Computed values

- Ba3PdRh (space group #11): DFT (r2SCAN) elastic stiffness C46 1.2 GPa
- BLa6N3O6 (space group #63): DFT (r2SCAN) K/μ 2.36, longitudinal acoustic velocity 5.74 km/s, transverse speed of sound 2.99 km/s, average speed of sound 3.34 km/s, Debye temperature θD 397 K, lower limit of lattice thermal conductivity 1.0 W/m·K